First-principles data

α-cristobalite SiO2(101) with a single-silanol density of 4.9 nm⁻², band of the antisymmetric C-H stretch of CH3 bonded to N (the lower in wavenumber of 2 such; 5 modes per cell) at the reacting site after the step La-O-H* + Hf(NMe2)4 → La-O-Hf(NMe2)3* + HNMe2 (earlier: LaCp3 binds at O-H and loses Cp as CpH, then H2O replaces the grafted group's Cp with OH, releasing CpH (twice)), 1.6 nm² cell by r²SCAN+rVV10 (remark: other bonds also changed, which the equation doesn't show; the product may have lower forms) => mean length of the stretching bonds 1.102 Å, Cartesian force constant between the bond's two atoms (along the bond) 27.2 eV/Å²
the gas-phase oxidative addition RhH(PF3)3 + SiH2Cl2 → RhH2(SiHCl2)(PF3)3 by collision-limit rate theory on PW6B95-D3(BJ)//ωB97X-D3(BJ) (remark: the same calculation in ωB97M-V missed its lab check on rates; no saddle was found, and the real rate may be far lower; may be far slower at low pressure) => log10 of an upper bound on the rate constant in cm³ molecule⁻¹ s⁻¹ (100 °C, high-pressure limit) -9.6, log10 of an upper bound on the rate constant in cm³ molecule⁻¹ s⁻¹ (200 °C, high-pressure limit) -9.6, log10 of an upper bound on the rate constant in cm³ molecule⁻¹ s⁻¹ (300 °C, high-pressure limit) -9.5, log10 of an upper bound on the rate constant in cm³ molecule⁻¹ s⁻¹ (400 °C, high-pressure limit) -9.7
V on Nb's site in amorphous Ni60Nb40, mean over sites by PBEsol on r²SCAN geometries (remark: not checked against measurements; a learned potential made the glass; only 2 sites gave a value; sites were chosen for an easy hop of the host's atom) => binding energy to a neighbouring Nb vacancy (positive if they attract) -0.09 eV, barrier to hop into a neighbouring Nb vacancy 0.87 eV
theta-alumina, complex formed by an interstitial hydrogen atom and aluminum-site silicon, charge 0, C1 symmetry, local vibrational mode: the 2nd highest of 3 by HSE06 at r²SCAN's lattice => harmonic wavenumber 1737 cm-1
Pd/Ru(0001) (single adatom, B step, triangular microfacet) by transition-state theory on r²SCAN+rVV10 with PBEsol's prefactor (remark: this method missed its lab check on barriers; the slab's magnetism may be an artefact) => rate per path of hopping along the step's foot (25 °C) 5900 s⁻¹, rate per path of hopping along the step's foot (100 °C) 290000 s⁻¹, rate per path of hopping along the step's foot (250 °C) 2.4e+07 s⁻¹, rate per path of hopping along the step's foot (400 °C) 2.8e+08 s⁻¹
second intermediate in the aqueous cleavage of the Si-N bond of Si(NH2)3-N(CH3)SiH3 (a cluster model of SiCN) by water, 3 further explicit waters, in pure water, associative path; at this point: adduct by ωB97M-V/SMD//B3LYP-D4 => Si-N Wiberg bond order (bond to the leaving group) 0.68, intrinsic atomic orbital charge on the leaving N -1.03 e, Si-O Wiberg bond order (new bond) 0.77
amorphous In-Ga-Zn oxide (In:Ga:Zn = 1:4:1), Ga atom (bonded to 4 O at 1.84 to 1.88 Å), defect-free, quenched sample 8 by HSE06 on r²SCAN geometries (remark: such values missed their lab check; a learned potential made the glass) => quadrupole coupling C_Q of ⁷¹Ga 20.2 MHz
interstitial Cl in amorphous Ga2O3, at a site where it rests at charge -1 as a chloride ion, with Cl bonded to Ga at 2.33 Å, Fermi level at the conduction band minimum, against ½Cl2 by HSE06 (relaxed in HSE06) (remark: a learned potential made the glass; not checked against measurements; one site in one model; includes a lasting rearrangement of the glass) => formation energy (charge -1) -1.80 eV
amorphous Ga-Zn mixed oxide with a molar Ga-to-Zn ratio of 2:1, O atom (bonded to 2 Ga and 2 Zn; 2.95 Å from the defect) at an O vacancy holding one H (charge -1; as H on metal; the missing O was bonded to 3 Ga; nearest metals Ga at 1.2 Å, Ga at 1.8 Å, Ga at 2.8 Å, Ga at 2.9 Å and Zn at 3.5 Å) by HSE06 on r²SCAN geometries (remark: such values missed their lab check; a learned potential made the glass; metals trap two of the electrons) => quadrupole coupling C_Q of ¹⁷O 1.76 MHz
BN in F-43m, interstitial Cr, neutral by r²SCAN + T-matrix (remark: not checked against measurements; rough, as an atom is too loosely held to be harmonic) => lowest resonant phonon-scattering frequency (sharp or broad, from the scattering phase shifts) 2.0 THz
amorphous phase of In-Ga-Zn-O with 3:1:1 cation stoichiometry, O atom (bonded to 2 In and 1 Ga; 2.64 Å from the defect) at an O vacancy with one H 2.9 Å away (charge -1; as H on metal; the missing O was bonded to 2 In, 1 Ga and 1 Zn; the metals nearest to the vacant site are Ga at 1.4 Å, In at 2.0 Å, In at 2.2 Å, Zn at 2.4 Å and Ga at 3.2 Å) by DFT (r2SCAN) (remark: such values missed their lab check; a learned potential made the glass; the structure isn't a minimum in HSE06; it may ionize in a larger cell; metals trap two of the electrons, and in HSE06 such forms are almost never as stable as charge +1) => quadrupole coupling C_Q of ¹⁷O 4.49 MHz, field-gradient asymmetry η 0.22
monoclinic hafnium oxide in P21/c, complex formed by hafnium-site niobium and hafnium-site lanthanum, charge +2, spin 1, about C1 symmetry, nucleus: O with 2 Hf at 2.04 to 2.09 Å, 1 O at 2.09 Å and 1 La at 2.35 Å, 6.05 Å from the atom with the most spin by r²SCAN on HSE06 geometries (remark: in a test radical the isotropic part was over 25% off the all-electron value) => isotropic ¹⁷O hyperfine coupling a -39.0 MHz, axial ¹⁷O hyperfine coupling b (A∥ = a + 2b) -36.7 MHz
AlN in P63mc, cleavage through a sheet of Si on Al sites in the (10-10) plane, wurtzite structure, 1.62 Si per nm² or 1 per 4 primitive cells of the plane, neutral cell, cut between atomic planes 1.79 Å apart, with Al and N outermost on both sides by DFT (r2SCAN) => rigid separation energy (at a rigid opening of 0.25 Å) 0.565 J/m², rigid separation energy (at a rigid opening of 0.4 Å) 1.158 J/m², rigid separation energy (at a rigid opening of 0.45 Å) 1.359 J/m², rigid separation energy (at a rigid opening of 0.65 Å) 2.129 J/m², rigid separation energy (at a rigid opening of 0.9 Å) 2.957 J/m², rigid separation energy (at a rigid opening of 1.4 Å) 4.098 J/m²
Si–Si bond breaking by HF attack on SiH2(SiH3)-SiH3 in water (cluster model for Si), 2 further explicit waters, etchant at 1 mol/L, associative path by PBE0-D3(BJ)/SMD//B3LYP-D4 (remark: this method missed its lab check; the change with temperature is unreliable) => log10 of the Eyring rate per bond in s⁻¹ (80 °C, 1 mol/L of etchant) -6.3
amorphous Ga-Zn oxide (Ga:Zn = 1:1), O atom (bonded to 2 Ga and 1 Zn at 1.82 to 1.91 Å), defect-free, quenched sample 5 by DFT (r2SCAN) (remark: such values missed their lab check; a learned potential made the glass) => quadrupole coupling C_Q of ¹⁷O 5.10 MHz, field-gradient asymmetry η 0.27
reaction Al(N(CH3)2)3* → Al(N(CH3)2)2* + N(CH3)2* on Al-terminated θ-CuAl2(001) precovered with 2.2 Me-amd per nm², 1.83 nm² cell, Me-amd: N,N'-dimethylacetamidinate by r²SCAN+rVV10//rev-vdW-DF2 (remark: the same calculation in rev-vdW-DF2 missed its lab check on clean surfaces' barriers; the layer has a lower arrangement that the search missed; the layer rearranges into a higher form than its reference, and a lower one may exist) => energy of the transition state less that on the clean surface, both relative to the gas 1.06 eV